DFT results

transition-state theory on optB88-vdW//r2SCAN+rVV10 predicts that the reaction O-H* + CoCp(CO)2 → O-Co(CO)2* + CpH (CoCp(CO)2 = dicarbonyl(cyclopentadienyl)cobalt) on amorphous SiO2 film surface with an areal OH density of 4.1/nm² (10 Pa gas pressure, 1.45 nm² cell) (remark: r2SCAN+rVV10 missed its lab check on sticking probabilities; a lower path may exist; one patch of a glass that a learned potential made; other bonds change too; the slab has a lower form) has an Arrhenius E_a of the reaction from the adsorbed state at 250 °C of 1.83 eV, a lg(k/s⁻¹) for the reaction starting from the adsorbed state, 250 °C of -4.5, a decadic logarithm of the reverse reaction rate constant, k in s⁻¹, at 250 °C of 5.9 and a log10 of the reactive sticking coefficient at 250 °C of -12.3.